HSE03 predicts that cubic Fe3RhN (space group Pm-3m) has a calculated band gap E_g of 0.00 eV.
PBE gives cubic Cs3Sb (space group Fm-3m) (-3% uniaxial strain along [110], other dimensions held) a calculated band gap E_g of 0.71 eV. In experiments on unstrained Cs3Sb (DO3, Fm-3m), the band gap is 1.6 eV.
r2SCAN0 predicts that BiSbSeTe2 (space group Cm) (+2% biaxial strain in the (001) plane, other dimensions held) has a calculated band gap E_g of 1.28 eV.
AM05 predicts that rhombohedral ZrTi2Hf2N5 (space group R3m) has a calculated band gap E_g of 0.00 eV.
PBEsol+D3(BJ) gives tetragonal CaSnBi2 (space group P4/mmm) a calculated band gap E_g of 0.00 eV.
LDA gives tetragonal Ge4O5 (space group I4/m) (remark: doubtful: it relaxed to a cell whose proportions differ from the given one's by over 8%) a calculated band gap E_g of 0.00 eV.
HSE06 gives B1 AgBr a calculated band gap E_g of 2.02 eV. When it is measured, the band gap is 2.68 eV (NaCl structure, indirect, at low temperature).
HSE06@PBE gives orthorhombic CdInAlO4 (space group Imma) (+3.38% shear strain between [001] and [100]) a calculated band gap E_g of 2.85 eV.